formula, symmetry, system, functional, result
Sn₂S₃Te, "P3m1, trigonal", -, DFT-HSE06, density of states within about 0.2 eV of the Fermi energy 0.199 states/eV per atom
ZnYSbO, "R3̄m, rhombohedral", -, DFT-r2SCAN, density of states within about 0.2 eV of the Fermi energy 0.040 states/eV per atom
FeCoScGe₂, "I4̄m2, tetragonal", "-2.25% equibiaxial strain in (001), other strain components zero", DFT-HSE06, density of states within about 0.2 eV of the Fermi energy 0.321 states/eV per atom; ΔE vs. the undeformed cell 17.29 meV per atom; ⟨σ∥⟩ (tension positive) -8.789 GPa
P, "P2/m, monoclinic", -0.5% [010] uniaxial strain, DFT (LDA), density of states within about 0.2 eV of the Fermi energy 0.042 states/eV per atom